{"compound": "manganese gallium fluoride (MnGaF5)", "space_group": "Immm", "method": "r²SCAN+U", "nearest neighbours (Ga–F) [Å]": 1.86, "nearest neighbours (Mn–F) [Å]": 2.01}
{"compound": "intermetallic Ca3Cu3Ga8", "space_group": "C2/m", "method": "DFT (r2SCAN)", "nearest neighbours (Cu–Ga) [Å]": 2.46, "nearest neighbours (Ga–Ga) [Å]": 2.62, "nearest neighbours (Ca–Ga) [Å]": 2.99}
{"compound": "NbVNiPt", "space_group": "Pmmm", "method": "DFT (r2SCAN)", "nearest neighbours (Nb–V) [Å]": 2.66, "nearest neighbours (Ni–Pt) [Å]": 2.66}
{"compound": "CeZrTaN3", "space_group": "P21/m", "method": "DFT (r2SCAN)", "nearest neighbours (Ta–N) [Å]": 2.15, "nearest neighbours (Zr–N) [Å]": 2.27, "nearest neighbours (Ce–N) [Å]": 2.40}
{"compound": "indium tantalum fluoride (InTaF6)", "space_group": "R-3m", "method": "DFT (r2SCAN)", "nearest neighbours (Ta–F) [Å]": 1.91, "nearest neighbours (In–F) [Å]": 2.91}
{"compound": "Cs4Pa3NpS12", "space_group": "Im-3m", "method": "r²SCAN+rVV10", "nearest neighbours (Np–S) [Å]": 2.62, "nearest neighbours (Pa–S) [Å]": 2.63, "nearest neighbours (Cs–S) [Å]": 3.71}
{"compound": "erbium bismuth chloride (ErBiCl6)", "space_group": "C2", "method": "r²SCAN+rVV10", "nearest neighbours (Er–Cl) [Å]": 2.61, "nearest neighbours (Bi–Cl) [Å]": 2.72}
{"compound": "PbZnO2", "space_group": "Pmn21", "method": "r²SCAN+rVV10", "nearest neighbours (Zn–O) [Å]": 1.93, "nearest neighbours (Pb–O) [Å]": 2.24}
{"compound": "KPuO(AsO4)", "space_group": "C2/c", "method": "r²SCAN+U", "nearest neighbours (As–O) [Å]": 1.69, "nearest neighbours (Pu–O) [Å]": 2.09, "nearest neighbours (K–O) [Å]": 2.60}
{"compound": "calcium silver germanide (Ca3Ag7Ge4)", "space_group": "C2/m", "method": "DFT (r2SCAN)", "nearest neighbours (Ag–Ge) [Å]": 2.62, "nearest neighbours (Ca–Ge) [Å]": 3.09}
{"compound": "KCePo2", "space_group": "R-3m", "method": "r²SCAN+rVV10", "nearest neighbours (Ce–Po) [Å]": 3.29, "nearest neighbours (K–Po) [Å]": 3.58}
{"compound": "barium zirconium phosphide (BaZrP2)", "space_group": "R-3m", "method": "r²SCAN+rVV10", "nearest neighbours (Zr–P) [Å]": 2.70, "nearest neighbours (Ba–P) [Å]": 3.17}